Calculated properties

CaTiO3-based perovskite alloy with 1 Y on the Ca sublattice and 1 Al on the Ti sublattice per 8 formula units, monodomain at 0 K and constant strain, one unstressed quasi-random configuration, SG P1, pseudocubic lattice parameters a ≤ b ≤ c
functional: LDA
remark: the same calculation in r2SCAN+rVV10 missed its lab check; the cell is polar, so this may be a frozen ferroelectric's response; r2SCAN+rVV10 overestimates undoped CaTiO3's permittivity
min. principal dielectric constant (static): 82.8
intermediate principal component of the diagonalized static dielectric tensor: 95.0
largest principal static dielectric constant: 110